compound & space group & system & method & remark & result \\
\hline
RuPt$_3$ & Cmmm, orthorhombic & - & PBEsol & without LO-TO splitting & highest zone-center phonon frequency 210 cm-1 \\
Na2S3 & Fdd2 & - & PBEsol & without LO-TO splitting & highest zone-center phonon frequency 459 cm-1 \\
LaPdGa & C2/m, monoclinic & - & PBEsol & - & bulk modulus 86 GPa \\
Y$_3$Sc$_2$InN$_6$ & C2/m, monoclinic & +3.6% uniaxial strain along [010] & TPSSh & - & theoretical smallest direct gap 1.336 eV \\